At the DD-PBE0 on HSE06 geometries level, In on Hf's site next to Sn on Hf's site in monoclinic HfO2 [P21/c] (charge 0, spin 1/2, about C1 symmetry, nucleus: Sn with 7 O at 2.03 to 2.44 Å, part of the defect, 5.22 Å from the atom with the most spin) (remark: a lower, rearranged state exists; the isotropic part lacks core polarization) shows a Fermi contact term of the ¹¹⁹Sn hyperfine interaction of 2.50 MHz and an anisotropic ¹¹⁹Sn hyperfine coupling constant b (A∥ = a + 2b) of -0.18 MHz.
At the DD-r2SCAN level, a Sn-for-Si substitution adjacent to a Si vacancy in α-quartz silica [P3221] (spin-polarized, total moment 1 μB at charge state -1 and 0 μB at charge state -2, not the lowest-energy structure but a metastable one at charge state -2) (remark: the same atoms are lower as another defect; it has rearranged away from the named sites) shows an E(−/2−) - E_VBM of 5.67 eV and an E_CBM - E(−/2−) of 4.91 eV.
At the r2SCAN ΔSCF on r2SCAN+rVV10 geometries level, a surface O atom (bonded to 3 Cu, and to Si of the adsorbate; 0.3 Å above the adsorbate-free surface's top heavy atom) beside reacted Si2Cl6 (split into Cl4Si2 (on Cu and O) and 2 × Cl (on Cu)) on Cu2O(111) (clean surface) (coverage 0.81 × 10¹⁴ cm⁻²) (remark: its lab check passed, but had no case like this; another termination may be more stable; the surface is metastable, as it has a lower form; other products may be lower; less sure, as electrons probably drifted into a level that the hole pulls down) shows an O 1s core-level binding energy (CLBE, from the surface's pre-adsorption vacuum level, aligned to one measured peak) of 536.14 eV, a ΔBE(O 1s) vs. the substrate peak of 0.41 eV and a final-state contribution to the O 1s core-level shift relative to the substrate peak of 0.64 eV.
At the r²SCAN level, an O atom (bonded to 2 Ga and 2 Zn at 1.89 to 2.27 Å) in Ga-Zn-O in the amorphous phase (Ga:Zn at. ratio 1:2) (quenched sample no. 3, free of defects) (remark: such values missed their lab check; a learned potential made the glass) shows a ¹⁷O quadrupolar coupling constant C_Q of -2.68 MHz and an asymmetry parameter of the nuclear quadrupole interaction of 0.77.